Q: What does RPBE//r2SCAN+rVV10 give for the reaction SiH4(g) → SiH3* + H* (dissociative adsorption) at the two atoms of the upper terrace's last dimer (bare Si and bare Si) on otherwise H-covered Si(001)-(2×1) with SB steps (rebonded) (4.73 nm² cell) (remark: r2SCAN+rVV10 missed its lab check on barriers)?
A: The activation energy with respect to the adsorbed reactant is 0.14 eV, the transition state energy with respect to the isolated reactants is 0.31 eV, the E_a,rev is 2.12 eV and the maximum uphill energy along the reaction pathway, from any state to any later one is 0.31 eV.

Task: estimate the r2SCAN+rVV10 result for the reaction PhCOOH → C7H5O2* + H* (by C-H scission; PhCOOH = benzoic acid) on bare W(110) slab (1.13 nm² cell) (remark: this method missed its lab check on barriers).
Answer: energy barrier with respect to the adsorbed state 1.02 eV and TS energy relative to separated reactants -3.38 eV

Q: What does rev-vdW-DF2//r2SCAN+rVV10 give for the reaction [C5H7O2]* + Ru(PhEt)(Et-chd) → [C5H7O2]Ru(PhEt)* + Et-chd (Ru(PhEt)(Et-chd) = (1-ethyl-1,4-cyclohexadiene)(ethylbenzene)ruthenium) at a full inhibitor layer of acetylacetone (enol) (bound by Hacac → C5H7O2* + ½ H2; 3.4 per nm²), less one molecule per cell, on pristine TiN(100) (1.78 nm² cell) (remark: not checked against measurements; a higher saddle may lie on the way; from a constrained structure, not a true saddle; its electronic state is in doubt)?
A: The energy barrier with respect to the adsorbed state is 2.46 eV.

Q: What does r2SCAN+rVV10 give for the reaction Hf(NEtMe)4 → Hf(NEtMe)3* + NEtMe* (Hf(NEtMe)4 = tetrakis(ethylmethylamido)hafnium) on bare Ru(0001) slab (1.01 nm² cell) (remark: this method missed its lab check on barriers; crowded by its periodic images)?
A: The energy barrier with respect to the adsorbed state is 0.78 eV and the TS energy relative to separated reactants is -3.09 eV.

Task: estimate the RPBE//r2SCAN+rVV10 result for the reaction C2H4(g) → C2H4* (addition to dangling bonds; one C atom bonds to each site) at an atom of a step's edge and a top atom bonded to it (bare Si and bare C) on otherwise H-passivated 4H-SiC(000-1) surface with bilayer-high steps (2.62 nm² cell) (remark: r2SCAN+rVV10 missed its lab check on barriers).
Answer: activation energy with respect to the adsorbed reactant 0.28 eV, transition state energy with respect to the isolated reactants 0.46 eV, E_a,rev 2.04 eV and maximum uphill energy along the reaction pathway, from any state to any later one 0.46 eV

Q: What does r2SCAN+rVV10 give for the etch step (*Ge)2(*SiH)GeH + HF(g) → (*Ge)2GeHF + *SiH2 (HF breaking the Ge-Si dimer bond) on Si0.5Ge0.5(100)-(2×1), with one H on each dimer atom (1.22 nm² cell) (remark: this method missed its lab check on barriers; one random arrangement of the alloy)?
A: The reaction barrier with respect to the adsorbed reactant is 1.52 eV, the TS energy relative to separated reactants is 1.35 eV, the reverse reaction barrier is 1.85 eV and the effective activation energy E_a,eff (largest uphill climb from any state to a later one) is 1.52 eV.

Task: estimate the r2SCAN+rVV10 result for the reaction Ru(dmbd)(CO)2* + H2 → RuH(CO)2(dmbd·H)* on amorphous Si3N4 with 4.3 NH2 and 4.3 NH per nm², carrying the product of Ru(dmbd)(CO)3 → Ru(dmbd)(CO)2* + CO (1.16 nm² cell) (remark: not checked against measurements; a higher saddle may lie on the way; its edge-sharing tetrahedra may be unusually reactive; one patch of a glass that a learned potential made; the slab has a lower form).
Answer: energy barrier with respect to the adsorbed state 0.93 eV and TS energy relative to separated reactants 0.85 eV

Task: estimate the r2SCAN+rVV10 result for the reaction RuCp2 → C10H9Ru* + H* (by C-H scission, and then H2O leaves to the gas, taking the surface's OH with it; RuCp2 = bis(cyclopentadienyl)ruthenium) on Cu2O(100) with a bridging OH density of 5.6 nm⁻², as a model of the native oxide on Cu (1.43 nm² cell) (remark: this method missed its lab check on barriers; a lower path may exist).
Answer: energy barrier with respect to the adsorbed state 1.54 eV and TS energy relative to separated reactants 0.64 eV

Task: estimate the RPBE//r2SCAN+rVV10 result for the reaction O-H* + AlMe2Cl → O-AlMeCl* + CH4 (first ligand exchange) on hydroxylated α-Al2O3(0001), with 15.3 bridging OH per nm² (1.37 nm² cell) (remark: r2SCAN+rVV10 missed its lab check on barriers).
Answer: activation energy with respect to the adsorbed reactant 0.71 eV, transition state energy with respect to the isolated reactants 0.05 eV and reverse barrier from the adsorbed products 1.65 eV

Task: estimate the HSE06-D3(BJ)//r2SCAN+rVV10 result for the etch step (*Ge)2GeF2 + HF(g) → (*Ge)GeF3 + *GeH (HF breaking the Ge-Ge back bond; once the site has reacted with 1 HF) on Ge(100)-(2×1), with one H on each dimer atom (1.28 nm² cell) (remark: r2SCAN+rVV10 missed its lab check on barriers).
Answer: reaction barrier measured from the adsorbed initial state 2.03 eV, barrier height relative to the separated reactants 1.62 eV and E_a,rev 1.57 eV

Q: What does r2SCAN+rVV10 give for the reaction C5H7O2* + H2O → Hacac + OH* at a full inhibitor layer of acetylacetone (enol) (bound by Hacac → C5H7O2* + ½ H2; 2.7 per nm²) on bare Cu(111) (1.48 nm² cell) (remark: this method missed its lab check on layers' densities and losses; from a constrained structure, not a true saddle; includes a rearrangement of the surface)?
A: The energy barrier with respect to the adsorbed state is 0.68 eV.

Q: What does HSE06-D3(BJ)//r2SCAN+rVV10 give for the reaction N-H* + SiMe3(NMe2) → N-SiMe3* + HNMe2 (first ligand exchange) on α-cristobalite SiO2(101) with 4.9 NH2 per nm² (1.63 nm² cell) (remark: r2SCAN+rVV10 missed its lab check on barriers; the surface is metastable, as it has a lower form)?
A: The activation energy with respect to the adsorbed reactant is 1.33 eV, the transition state energy with respect to the isolated reactants is 0.64 eV, the reverse barrier from the adsorbed products is 1.59 eV and the overall energy barrier including desorption (largest rise from any state to a later one) is 1.33 eV.

Q: What does ωB97M-V//r2SCAN+rVV10 give for the ligand transfer F* + Hhfac → hfac* + HF, which hands hfac to a top In atom (originally bonded to 6 F) on InF3(01-12) (1.17 nm² cell) (remark: r2SCAN+rVV10 missed its lab check on barriers)?
A: The reaction barrier with respect to the adsorbed reactant is 0.39 eV, the TS energy relative to separated reactants is -0.44 eV and the reverse barrier from the adsorbed products is 0.26 eV.

Q: What does rev-vdW-DF2//r2SCAN+rVV10 give for the reaction Ru(dmpd)2 → Ru(dmpd)* + dmpd* (Ru(dmpd)2 = bis(2,4-dimethylpentadienyl)ruthenium) on OH-terminated amorphous HfO2 (6.7 OH nm⁻²) (1.19 nm² cell) (remark: r2SCAN+rVV10 missed its lab check on barriers; a lower path may exist; crowded by its periodic images; one patch of a glass that a learned potential made; other bonds change too; the saddle may be that of another motion)?
A: The energy barrier with respect to the adsorbed state is 3.05 eV and the TS energy relative to separated reactants is 1.84 eV.

Q: What does rev-vdW-DF2//r2SCAN+rVV10 give for the reaction SiH4(g) + H* → SiH3* + H2(g) (exchange with a surface group; the molecule's H atom bonds to the surface group's H atom, and the rest of the molecule stays on the surface) at a surface P atom on H-covered 2×2 InP(001) surface (one H on each dimer, 1.39 nm² cell) (remark: not checked against measurements)?
A: The activation energy with respect to the adsorbed reactant is 1.46 eV, the transition state energy with respect to the isolated reactants is 1.20 eV, the reverse barrier from the adsorbed products is 1.02 eV and the overall energy barrier including desorption (largest rise from any state to a later one) is 1.46 eV.

Task: estimate the r2SCAN+rVV10 result for the reaction O-H* + (O)2Sn(NMe2)2* → (O)3Sn(NMe2)* + HNMe2 (later ligand exchange; following O-H* + Sn(NMe2)4 → O-Sn(NMe2)3* + HNMe2 and then O-H* + O-Sn(NMe2)3* → (O)2Sn(NMe2)2* + HNMe2; the grafted Sn is bonded to two O of the surface) on hydroxylated rutile SnO2(110) with 4.7 terminal OH and 4.7 bridging OH per nm² (1.29 nm² cell) (remark: this method missed its lab check on barriers; no saddle was found; sensitive to the slab's thickness; the proton has already passed before the step; the starting fragment isn't quite the equation's).
Answer: energy barrier 1.99 eV

Task: estimate the RPBE//r2SCAN+rVV10 result for the reaction H* + H* → H2(g) (recombinative desorption) at the two atoms of one dimer (Si-H and Si-H) on H-terminated Si(001)-(2×1) with one subsurface Sn atom directly below the reaction site (2.36 nm² cell) (remark: r2SCAN+rVV10 missed its lab check on barriers).
Answer: energy barrier 2.44 eV and reverse barrier from the adsorbed products 0.69 eV

Task: estimate the rev-vdW-DF2//r2SCAN+rVV10 result for the reaction N2H4(g) → N2H3* + H* (dissociative adsorption; N2H3 goes to the Al rest atom and H to the Al adatom) at an adatom and the nearest rest atom (bare Al and bare Al) on clean AlN(0001)-(2×2) with Al adatoms (1.00 nm² cell) (remark: r2SCAN+rVV10 missed its lab check on barriers).
Answer: activation energy with respect to the adsorbed reactant 0.63 eV, transition state energy with respect to the isolated reactants -1.27 eV and E_a,rev 1.14 eV

Q: What does r2SCAN+rVV10 give for the reaction AsH3(g) → AsH2* + H* (dissociative adsorption) at the two atoms of one dimer (bare Si and bare Si) on adsorbate-free Si0.25Ge0.75(001)-(2×1) (2.51 nm² cell) (remark: this method missed its lab check on barriers; one random arrangement of the alloy)?
A: The activation energy with respect to the adsorbed reactant is 0.63 eV, the transition state energy with respect to the isolated reactants is -0.37 eV and the E_a,rev is 2.09 eV.